| compound | symmetry | method | remark | ΔE_mix vs. Pmm2 Ga4Se4TeS and Pmm2 Al4Se4TeS [meV per atom] |
|---|---|---|---|---|
| Al2Ga2Se4TeS | P1 | PBEsol+D3(BJ) | doubtful: it includes the strain energy of another functional's geometry | 2.371 |